AuCu3-type lanthanum tristannide
functional: r2SCAN meta-GGA
remark: not checked against measurements; the lattice has imaginary phonons at 295 K in one or more functionals
(ħω_p)²: 52.1 eV²

L12 TaIr3 (Pm-3m)
functional: r2SCAN meta-GGA
remark: not checked against measurements
(ħω_p)²: 28.9 eV²

elemental silver (Ag)
functional: r2SCAN + spin-orbit coupling
remark: not checked against measurements
(ħω_p)²: 86.6 eV²

rhodium metal (Rh)
functional: GGA-PBEsol
remark: not checked against measurements
(ħω_p)²: 105 eV²

Cu2Cd Laves phase (P63/mmc)
functional: RPBE
remark: not checked against measurements
aa component of the squared intraband plasma frequency, (ħω_p,aa)²: 49.5 eV²
c-axis Drude plasma energy squared: 42.4 eV²

C15 Al2Sc (Fd-3m)
functional: GGA-PBEsol
remark: not checked against measurements
(ħω_p)²: 15.7 eV²

rock-salt HfN (Fm-3m)
functional: GGA-PBEsol
remark: not checked against measurements
(ħω_p)²: 86.8 eV²

PdIn (Pm-3m)
functional: RPBE
remark: not checked against measurements
(ħω_p)²: 54.0 eV²